1. hydroxylated monoclinic HfO2(-111), with 2.3 terminal OH and 2.3 bridging OH per nm², surface Hf atom (bonded to 6 O, and to O of the adsorbate; 1.8 Å below the adsorbate-free surface's top heavy atom; one of 2 alike) beside the adsorbed product of the step O-Hf(OtBu)3* + H2O → O-Hf(OH)(OtBu)2* + tBuOH (earlier: Hf(OtBu)4 binds at O-H and loses OtBu as tBuOH), coverage 0.76 per nm²: r2SCAN on r2SCAN+rVV10 geometries (remark: the product may have lower forms) ground-state Bader charge of Hf 2.67 e, final-state partial charge on Hf from Bader analysis, including the charge of the core hole 2.81 e
2. clean, dimerized Si0.5Ge0.5(100) with p(2x2) dimer buckling, Hf atom (bonded to 4 Cl, and to 2 Ge of the surface) of intact adsorbed HfCl4, adsorbed at a surface density of 0.82 × 10¹⁴ per cm²: r2SCAN on r2SCAN+rVV10 geometries (remark: one random arrangement of the alloy) ground-state Bader charge of Hf 2.23 e